We ran r2SCAN+rVV10 on Cl₈KPb₂Sb in P2/m and found that its nearest neighbours (Sb–Cl) is 2.65 Å, its nearest neighbours (Pb–Cl) is 2.80 Å and its nearest neighbours (K–Cl) is 3.02 Å. We ran r2SCAN+rVV10 on H₆LiN₃Sn in P2₁/c and found that its nearest neighbours (N–H) is 1.02 Å, its nearest neighbours (Li–N) is 2.02 Å and its nearest neighbours (Sn–N) is 2.15 Å. We ran r2SCAN on Al₃Ga₃Ti₂ in Pmmm and found that its nearest neighbours (Ga–Al) is 2.74 Å, its nearest neighbours (Ti–Ga) is 2.75 Å and its nearest neighbours (Ti–Al) is 2.76 Å. When CGa₂OTi₄ in P3̄m1 is calculated with r2SCAN, the nearest neighbours (Ti–C) is 2.09 Å, the nearest neighbours (Ti–O) is 2.12 Å and the nearest neighbours (Ti–Ga) is 2.74 Å. We ran r2SCAN on MgNiZr in Cmcm and found that its nearest neighbours (Ni–Ni) is 2.53 Å, its nearest neighbours (Mg–Ni) is 2.65 Å and its nearest neighbours (Zr–Ni) is 2.66 Å. When Ba₂O₆YZr in C2/m is calculated with r2SCAN, the nearest neighbours (Zr–O) is 2.10 Å, the nearest neighbours (Y–O) is 2.24 Å and the nearest neighbours (Ba–O) is 2.73 Å. We ran r2SCAN on FeHfP in P6̄2m and found that its nearest neighbours (Fe–P) is 2.38 Å and its nearest neighbours (Hf–P) is 2.62 Å. We ran r2SCAN on CaPt₄Sc₃ in P4/mmm and found that its nearest neighbours (Sc–Pt) is 2.81 Å and its nearest neighbours (Ca–Pt) is 2.95 Å. We ran r2SCAN on Al₂Au₄Mg in P6₃/mmc and found that its nearest neighbours (Au–Al) is 2.56 Å and its nearest neighbours (Mg–Au) is 2.61 Å. When CoCuNaO₄ in P2/m is calculated with r2SCAN+U, the nearest neighbours (Co–O) is 1.88 Å, the nearest neighbours (Cu–O) is 1.92 Å and the nearest neighbours (Na–O) is 2.36 Å. We ran r2SCAN+rVV10 on cubic rubidium germanium iodide and found that its nearest neighbours (Ge–I) is 2.92 Å and its nearest neighbours (Rb–I) is 4.13 Å. When Pd4Pt5Ag2 in C2/m is calculated with r2SCAN, the nearest neighbours (Pd–Pd) is 2.68 Å, the nearest neighbours (Pd–Pt) is 2.71 Å, the nearest neighbours (Pt–Pt) is 2.71 Å and the nearest neighbours (Ag–Ag) is 2.73 Å. We ran r2SCAN on AuNb₃Ru₂ in P4/mmm and found that its nearest neighbours (Nb–Ru) is 2.65 Å and its nearest neighbours (Nb–Au) is 2.95 Å. When BaAu2SiSe3S in P1 is calculated with r2SCAN+rVV10, the nearest neighbours (Si–S) is 2.14 Å, the nearest neighbours (Si–Se) is 2.30 Å, the nearest neighbours (Au–S) is 2.34 Å, the nearest neighbours (Au–Se) is 2.45 Å and the nearest neighbours (Ba–S) is 3.31 Å. When ScZrTe2 in P4mm is calculated with r2SCAN+rVV10, the nearest neighbours (Sc–Te) is 2.91 Å and the nearest neighbours (Zr–Te) is 2.93 Å. We ran r2SCAN on Y2Mg3Cu2 in C2/m and found that its nearest neighbours (Cu–Cu) is 2.49 Å, its nearest neighbours (Mg–Cu) is 2.73 Å and its nearest neighbours (Y–Cu) is 2.95 Å. When BeK₄O₃ in P1̄ is calculated with r2SCAN, the nearest neighbours (Be–O) is 1.57 Å and the nearest neighbours (K–O) is 2.62 Å. When Ca₃N₆TaZr₂ in C2/m is calculated with r2SCAN, the nearest neighbours (Ta–N) is 2.17 Å, the nearest neighbours (Zr–N) is 2.25 Å and the nearest neighbours (Ca–N) is 2.44 Å. When MnZr4S8 in R-3m is calculated with r2SCAN, the nearest neighbours (Zr–S) is 2.56 Å and the nearest neighbours (Mn–S) is 2.59 Å. We ran r2SCAN on Ni₂Sc₃Zr₂ in C2/m and found that its nearest neighbours (Zr–Ni) is 2.62 Å and its nearest neighbours (Sc–Ni) is 2.63 Å. When MgMnVF6 in P42nm is calculated with r2SCAN+U, the nearest neighbours (Mg–F) is 1.99 Å, the nearest neighbours (V–F) is 2.08 Å and the nearest neighbours (Mn–F) is 2.10 Å. When GaTi4S8 in F-43m is calculated with r2SCAN, the nearest neighbours (Ga–S) is 2.29 Å and the nearest neighbours (Ti–S) is 2.37 Å. We ran r2SCAN on AgAl₄PdSr₂ in Amm2 and found that its nearest neighbours (Pd–Al) is 2.54 Å, its nearest neighbours (Ag–Al) is 2.62 Å, its nearest neighbours (Sr–Pd) is 3.12 Å and its nearest neighbours (Sr–Ag) is 3.17 Å. When MnNi₉Sn₂ in P4/mmm is calculated with r2SCAN, the nearest neighbours (Mn–Ni) is 2.50 Å, the nearest neighbours (Ni–Ni) is 2.50 Å and the nearest neighbours (Ni–Sn) is 2.59 Å.